Simulation summary

* Ag2BaNb2O7 [I4/mmm]: MACE-MPA-0 (machine-learned potential) enthalpy of formation -2.17 eV/atom
* Zr4Ti2WBi [Amm2]: r2SCAN+SOC enthalpy of formation 0.03 eV/atom
* Au2CuSn [Fm-3m]: PBEsol+D3 (remark: doubtful: it includes the strain energy of another functional's geometry) enthalpy of formation -0.06 eV/atom
* tetragonal AgCuIn2S4 [I-42m]: PET-MAD-S 1.6 (machine-learned potential) enthalpy of formation -0.62 eV/atom
* Ba2SrZr2TiO9 [P-3m1]: GGA-PBEsol enthalpy of formation -3.35 eV/atom
* Sr2ZrSnO6 [C2/m]: r2SCAN meta-GGA enthalpy of formation -3.05 eV/atom
* tetragonal Sc2Ti2PSb [I4mm]: GGA-PBEsol enthalpy of formation -0.94 eV/atom
* RhCo2Pt2 [C2/m]: GGA-PBEsol enthalpy of formation -0.02 eV/atom
* monoclinic HgSb2SeSCl2 [Cm]: HSE06 hybrid DFT (remark: doubtful: it includes the strain energy of another functional's geometry) enthalpy of formation -0.42 eV/atom
* orthorhombic HfV2Ta6C6 [Immm]: GGA-PBEsol enthalpy of formation -0.60 eV/atom
* Th2CrSnN2As2 [P-4m2]: HSE06 hybrid DFT (remark: doubtful: it includes the strain energy of another functional's geometry) enthalpy of formation -1.07 eV/atom
* W3Sn [Pm-3n]: GGA-PBEsol enthalpy of formation 0.33 eV/atom
* rhombohedral Ge4Sn3Se2Te5 [R3m]: r2SCAN meta-GGA (remark: doubtful: it includes the strain energy of another functional's geometry) enthalpy of formation -0.13 eV/atom
* monoclinic TiNbW2C3 [Cm]: mBEEF enthalpy of formation -0.42 eV/atom
* triclinic K4Ca4AsP3 [P-1]: r2SCAN meta-GGA enthalpy of formation -0.98 eV/atom
* trigonal Ta2Sn3S3Se7 [P3m1]: PET-OMat-S (machine-learned potential) (remark: doubtful: it includes the strain energy of another functional's geometry) enthalpy of formation -0.50 eV/atom
* tetragonal Cu5AgP [P4/mmm]: GGA-PBEsol enthalpy of formation 0.01 eV/atom
* Ag3Cu3Ga2 [Pmmm]: DFT-LDA enthalpy of formation 0.01 eV/atom
* HfZr3Si2Ge2 [Pm]: r2SCAN meta-GGA enthalpy of formation -0.89 eV/atom
* orthorhombic In3BiO7 [Cmcm]: r2SCAN meta-GGA enthalpy of formation -1.48 eV/atom
* Cr2S3Se [P3m1]: PET-OMat-S+D3(BJ) (machine-learned potential) enthalpy of formation -0.73 eV/atom
* tetragonal V4Mo3Ru [P4/mmm]: OFR2 enthalpy of formation -0.20 eV/atom
* orthorhombic Ti4N3 [Cmmm]: GGA-PBEsol enthalpy of formation -1.79 eV/atom
* tetragonal Ti4NbN5 [I4/mmm]: MACE-MPA-0 (machine-learned potential) enthalpy of formation -1.61 eV/atom